| formula | symmetry | case | method | remark | result |
|---|---|---|---|---|---|
| LaYPd₄Al₂ | P6̄m2 | neutral Pdᵢ, 32-atom cell, from the pure elements | WC | doubtful: it includes the strain energy of another functional's geometry | formation enthalpy -0.7 eV |
| Au4Al | P213 | - | HSE | - | D(E) averaged from about 0.4 eV below to about 0.4 eV above E_F 0.223 states/eV per atom |
| HfZrNbS6 | P312 | sheet, 2 layers | rVV10 | - | electron work function 5.6 eV |
| BaSrRhGe | R3m | (112̄0) slab, 6.5 Å film | GGA-PBEsol | - | calculated energy band gap 0.0 eV |
| NbW₄Mo | P3m1 | (112̄0) slab, 6.7 Å film | r²SCAN+SOC | doubtful | D(E) averaged from about 0.2 eV below to about 0.2 eV above E_F 0.818 states/eV per atom |
| Ir2Rh | P-3m1 | (10-10) surface, 9.3 Å film | PET-OMAD-S (machine-learned potential) | - | E_surf 2.9 J/m² |
| Ba₂Cu₂O₃ | C2/m | - | rVV10 | - | calculated direct band gap 1.892 eV |
| TiCr2 | Fd-3m | Be substituting for Cr, 1 in 16 | r²SCAN+rVV10 | - | substitution energy E_sub 0.5 eV |
| HfZr₅In₄ | P4/mmm | - | HISS | - | calculated energy band gap 0.0 eV |
| Sc₄Cu₄Al₄In₃Sn | Immm | - | GGA-PBEsol | - | calculated energy band gap 0.0 eV |
| ThSi2-type YSi₂ | - | Ge_Si, 1 in 20 | GGA-PBEsol | - | D(E) averaged from about 0.4 eV below to about 0.4 eV above E_F 0.417 states/eV per atom |
| ZrTiTa₂Si₈ | C2 | vanadium at the tantalum position, 1 in 6 | r²SCAN | - | substitution energy E_sub 0.2 eV |